Simulation summary

With DFT-r2SCAN, we obtain for Ti4PtCu (P4/mmm) (on the lattice of Ti4PtAg) a mean distance to the nearest neighbour of 2.762 Å and a mean distance from the Cu site to its 12 nearest neighbours of 2.868 Å.
Calculations on Rb2K3AgO2Te (Pmm2) (+3% biaxial strain in the (100) plane, other dimensions held) with DFT-r2SCAN yield a mean distance to the nearest neighbour of 2.640 Å, a shortest distance from K to its first shell of neighbours of 2.707 Å and a longest distance from K to its first shell of neighbours of 2.864 Å.
Calculations on orthorhombic ordered Sr0.5Ca0.5Br2 (Cmmm) (with the lattice vectors of SrCaCl4) with DFT-r2SCAN yield a mean distance to the nearest neighbour of 2.767 Å and a mean distance from the Br site to its 3 nearest neighbours of 2.826 Å.
Calculations on orthorhombic SnO2 (Pnma) (with the lattice vectors of TiO2) with DFT-r2SCAN yield a mean distance to the nearest neighbour of 2.004 Å and a mean distance from the Sn site to its 6 nearest neighbours of 2.030 Å.
Calculations on tetragonal ZnCN2 (I-42d) (-1.5% strain along [110], no Poisson relaxation) with DFT-r2SCAN yield a mean distance to the nearest neighbour of 1.407 Å, a shortest distance from N to its first shell of neighbours of 1.221 Å and a longest distance from N to its first shell of neighbours of 1.223 Å.
With DFT-r2SCAN, we obtain for orthorhombic Cu2S3 (Fdd2) (with the lattice vectors of Ag2S3) a mean distance to the nearest neighbour of 2.161 Å and a mean distance from the Cu site to its 3 nearest neighbours of 2.320 Å.
With DFT-r2SCAN, we obtain for alpha-Zr (P6_3/mmc) (strained +3% in shear between [11-20] and [0001]) a mean distance to the nearest neighbour of 3.152 Å, a shortest distance from Zr to its first shell of neighbours of 3.152 Å and a longest distance from Zr to its first shell of neighbours of 3.242 Å.
With DFT-r2SCAN, we obtain for tetragonal Cs2BiOF5 (I4mm) (with the lattice vectors of Cs2VOF5) a mean distance to the nearest neighbour of 2.267 Å and a mean distance from the Bi site to its first shell of neighbours of 1.927 Å.
With DFT-r2SCAN, we obtain for tetragonal ordered In0.5Sc0.5N (I-42d) (with the lattice vectors of InGaN2) a mean distance to the nearest neighbour of 2.041 Å and a mean distance from the Sc site to its 4 nearest neighbours of 2.025 Å.
With DFT-r2SCAN, we obtain for tetragonal MoRuHg (I4mm) (with the lattice vectors of MoRuAu) a mean distance to the nearest neighbour of 2.666 Å and a mean distance from the Hg site to its 10 nearest neighbours of 2.807 Å.
With DFT-HSE06, we obtain for CuAu-ordered CuInS2 (+1% biaxial (001) strain at constant perpendicular cell length) a mean distance to the nearest neighbour of 2.395 Å, a shortest distance from Cu to its first shell of neighbours of 2.363 Å and a longest distance from Cu to its first shell of neighbours of 2.363 Å.
With DFT-r2SCAN, we obtain for orthorhombic Sn2Ge4SiC (Fmm2) (+2.4% strain along [001], no Poisson relaxation) a mean distance to the nearest neighbour of 2.277 Å, a shortest distance from C to its first shell of neighbours of 2.078 Å and a longest distance from C to its first shell of neighbours of 2.250 Å.
With DFT-r2SCAN, we obtain for rhombohedral MnF3 (R-3c) (with the lattice vectors of CoF3) a mean distance to the nearest neighbour of 1.904 Å and a mean distance from the Mn site to its 6 nearest neighbours of 1.904 Å.
With DFT-r2SCAN, we obtain for orthorhombic Ba5P4 (Cmce) (+3% biaxial (001) strain at constant perpendicular cell length) a mean distance to the nearest neighbour of 3.075 Å, a shortest distance from Ba to its first shell of neighbours of 3.290 Å and a longest distance from Ba to its first shell of neighbours of 4.104 Å.
Calculations on TaCo2Ga (Fm-3m) (-3.6% biaxial strain in the (001) plane, other dimensions held) with DFT-r2SCAN yield a mean distance to the nearest neighbour of 2.499 Å, a shortest distance from Ta to its first shell of neighbours of 2.499 Å and a longest distance from Ta to its first shell of neighbours of 2.499 Å.
With DFT-r2SCAN, we obtain for orthorhombic HfNi (Cmcm) (with the lattice vectors of HfPd) a mean distance to the nearest neighbour of 2.735 Å and a mean distance from the Ni site to its 9 nearest neighbours of 2.782 Å.
Calculations on NbAsS (Immm) (on the lattice of NbPS) with DFT-r2SCAN yield a mean distance to the nearest neighbour of 2.454 Å and a mean distance from the As site to its 6 nearest neighbours of 2.547 Å.
Calculations on trigonal Al3P2As (P3m1) (+2.25% biaxial (0001) strain at constant perpendicular cell length) with DFT-r2SCAN yield a mean distance to the nearest neighbour of 2.407 Å, a shortest distance from Al to its first shell of neighbours of 2.387 Å and a longest distance from Al to its first shell of neighbours of 2.473 Å.
With DFT-r2SCAN, we obtain for Mg5S3SeTe (Imm2) (+4.5% shear strain between [100] and [010]) a mean distance to the nearest neighbour of 2.513 Å, a shortest distance from Te to its first shell of neighbours of 2.736 Å and a longest distance from Te to its first shell of neighbours of 2.736 Å.
Calculations on monoclinic Bi3AsS3Te3 (Pm) (with the lattice vectors of Bi3SbS3Te3) with r2SCAN+D3(BJ) yield a mean distance to the nearest neighbour of 2.829 Å and a mean distance from the As site to its 6 nearest neighbours of 2.801 Å.
With DFT-PBEsol, we obtain for rhombohedral ordered Zn0.5Hg0.5O (R-3m) (remark: doubtful) a mean distance to the nearest neighbour of 2.015 Å.
Calculations on tetragonal ordered HgS0.5Se0.5 (I-42d) with DFT-r2SCAN (remark: doubtful: two programs disagree under PBEsol) yield a mean distance to the nearest neighbour of 2.597 Å and a lattice constant c of 12.10 Å.
Calculations on Ca2Co3Au (R-3m) (+2% biaxial strain in the (10-10) plane, other dimensions held) with DFT-r2SCAN yield a mean distance to the nearest neighbour of 2.731 Å, a shortest distance from Co to its first shell of neighbours of 2.539 Å and a longest distance from Co to its first shell of neighbours of 3.386 Å.
Calculations on orthorhombic AgYGaSn (Pmmm) (with the lattice vectors of MgYGaSn) with DFT-r2SCAN yield a mean distance to the nearest neighbour of 3.112 Å and a mean distance from the Ag site to its 12 nearest neighbours of 3.167 Å.
With DFT-HSE06, we obtain for monoclinic AgPbAlTe3 (Cm) (with the lattice vectors of AgCdAlTe3) a mean distance to the nearest neighbour of 2.653 Å and a mean distance from the Pb site to its 4 nearest neighbours of 3.058 Å.
Calculations on triclinic YBr2Cl (P1) (with the lattice vectors of ScBr2Cl) with r2SCAN+D3(BJ) yield a mean distance to the nearest neighbour of 2.681 Å and a mean distance from the Y site to its 6 nearest neighbours of 2.708 Å.
Calculations on hexagonal Sc2TiO (P6_3/mmc) (with the lattice vectors of Sc2ZrO) with DFT-PBEsol yield a mean distance to the nearest neighbour of 2.481 Å and a mean distance from the Ti site to its 12 nearest neighbours of 3.150 Å.
Calculations on Li2CdGeBr6 (R3) (on the lattice of Li2CdSnBr6) with DFT-r2SCAN yield a mean distance to the nearest neighbour of 2.772 Å and a mean distance from the Ge site to its 6 nearest neighbours of 2.848 Å.
Calculations on tetragonal LaRhGa3 (I4mm) (with the lattice vectors of LaRhSi3) with DFT-r2SCAN yield a mean distance to the nearest neighbour of 2.551 Å and a mean distance from the Ga site to its first shell of neighbours of 2.508 Å.
Calculations on monoclinic AgGaSe2O8 (C2/m) (with the lattice vectors of AgAlSe2O8) with DFT-HSE06 yield a mean distance to the nearest neighbour of 1.713 Å and a mean distance from the Ga site to its 6 nearest neighbours of 1.962 Å.
With DFT-HSE06, we obtain for K2ZnSe2 (Ibam) (on the lattice of K2ZnTe2) a mean distance to the nearest neighbour of 2.929 Å and a mean distance from the Se site to its 2 nearest neighbours of 2.564 Å.
Calculations on monoclinic BiAsTe2S (P2/m) (with the lattice vectors of BiSbTe2S) with r2SCAN+D3(BJ) yield a mean distance to the nearest neighbour of 2.794 Å and a mean distance from the As site to its 6 nearest neighbours of 2.891 Å.